Formula, System, Functional, Remark, "In 1s binding energy shift in the initial-state approximation, relative to the In mean in the pristine film [eV]"
non-crystalline In-Ga oxide of metal composition In:Ga = 2:1, "In atom (neighbours O at 2.05, 2.08, 2.16, 2.22 and 2.24 Å; nearest metal Ga at 3.12 Å), sample 5, generated by quenching, no defect introduced", r²SCAN, not checked against measurements; a learned potential made the glass, 0.23